DFT results

According to PBEsol ΔSCF on r²SCAN+rVV10 geometries, a C atom (in a molecule with no bond to the surface; bonded to H, O and C) of intact adsorbed benzaldehyde on amorphous SiO2 with a surface OH density of 4.1 nm⁻² (adsorption density 0.69 nm⁻²) (remark: its lab check passed, but had no case like this; one small patch, and a learned potential made the glass; the surface is metastable, as it has a lower form; at best metastable, as a reacted form is lower) has a core-level C 1s binding energy (from the vacuum level of the adsorbate-free surface, calibrated to one measured line) of 293.10 eV.

At the DD-PBE0 on HSE06 geometries level, As_O in monoclinic HfO2 [P21/c] (charge 0, spin 1/2, on the O site with 3 Hf at a mean 2.08 Å, about C1 symmetry, nucleus: O with 3 Hf at 2.07 to 2.21 Å, 2.59 Å from the atom with the most spin) (remark: this charge is never the stable one; the sign means little, as η is near 1) shows a quadrupole coupling eQVzz/h of ¹⁷O of -1.38 MHz.